C2 Ge1 N2 S2 in P-1 by rVV10 -> enthalpy of formation 0.08 eV per atom
Li3BrICl in Cc by G0W0+BSE -> index of refraction at 589 nm (excitons included) 1.830
In2 Pb2 S1 Te4 in P-3m1 by r²SCAN+rVV10 -> enthalpy of formation -0.46 eV per atom
ordered SnS0.2Se0.6Te0.2 in R3m by PBEsol -> mean atomic volume 26.6 Å³/atom
MgAlGaO4 in Imma by AM05 -> mean atomic volume 10.0 Å³/atom
Ag1 Ga2 Li1 Se4 in I-42m, fixed LiAgGa2S4 cell by PBEsol (remark: without LO-TO splitting) -> maximum zone-center phonon frequency (no LO-TO splitting) 536 cm-1
Ga1 In2 N3 in Pm by HISS -> calculated bandgap energy 1.84 eV
As1 Rh1 Te1 in P213 by r²SCAN (remark: doubtful) -> ⟨ε_∞⟩ 21.91, polarization-averaged long-wavelength refractive index 4.681
Se8 Sn3 Zr1 in P2/m, fixed VSn3Se8 cell by HSE06+D3(BJ) (remark: doubtful: it relaxed to a cell whose proportions differ from the given one's by over 8%) -> D(E) averaged from about 0.4 eV below to about 0.4 eV above E_F 0.089 states/eV per atom
ordered Zn0.25Cd0.75Se in P-43m by PBEsol -> enthalpy of formation -0.58 eV per atom
As2 Cd1 O6 Pb1 in R3 by HSE06 -> calculated bandgap energy 2.16 eV
ordered MgSe0.5Te0.5 in R-3m, under uniaxial strain of +0.5% in the [1-100] direction by PBEsol -> calculated bandgap energy 0.45 eV
BaNi2As2 in P-3m1 by HSE06 -> calculated bandgap energy 0.00 eV; vs experiment: BaNi2As2 (phase not stated): band gap = 0 eV (a metal, no gap)
Ba1 Cd3 Zn1 in I4mm by PET-OMat-S (machine-learned potential) -> second-order elastic constant C44 15.16 GPa, Poisson's ratio (Voigt–Reuss–Hill average) 0.366, longitudinal wave speed c_L in a polycrystal 2.677 km/s, v_t (polycrystal) 1.230 km/s, Debye temperature Θ_D from the average sound velocity 136.3 K
Ca1 Cd1 K2 Sb2 in P-4m2, +2.4% strain along [100], no Poisson relaxation by HSE06 (remark: without LO-TO splitting) -> maximum zone-center phonon frequency (no LO-TO splitting) 205 cm-1
dehydroxylated pyrophyllite (Al2Si4O11), under uniaxial strain of -0.75% in the [010] direction by SevenNet-l3i5+D3(BJ) (machine-learned potential) -> E(ε) − E(0) 0.344 meV per atom, uniaxial tensile stress (negative in compression) -1.117 GPa
Mg2 Sc1 Sn1 in P4/mmm, pressurized to 2 GPa by r²SCAN (remark: without LO-TO splitting) -> maximum zone-center phonon frequency (no LO-TO splitting) 288 cm-1
Al3 V2 in C2/m by HSE12 -> mean atomic volume 14.2 Å³/atom
strontium gallate (SrGa2O4) in P21/m by r²SCAN0 -> calculated bandgap energy 6.17 eV; vs experiment: SrGa2O4 (phase not stated): optical gap = 4.7 eV (optical absorption)
EuAgSeF in P4/nmm by HSE06 (remark: without LO-TO splitting) -> maximum zone-center phonon frequency (no LO-TO splitting) 276 cm-1
As2 Ni2 Sr1 in I4/mmm, +3% biaxial strain parallel to (100) by HSE06 -> D(E) averaged from about 0.2 eV below to about 0.2 eV above E_F 0.391 states/eV per atom, E(ε) − E(0) 14.98 meV per atom, mean in-plane stress (negative in compression) 4.260 GPa
Cu1 Sn5 in Cmmm by PBEsol (remark: without LO-TO splitting) -> maximum zone-center phonon frequency (no LO-TO splitting) 169 cm-1
Cu5 Sb1 in C2/m by PBEsol -> bulk elastic modulus 135 GPa
Ag1 Au6 Cu1 Sc4 in I4mm by SevenNet-0 (machine-learned potential) -> mean atomic volume 18.4 Å³/atom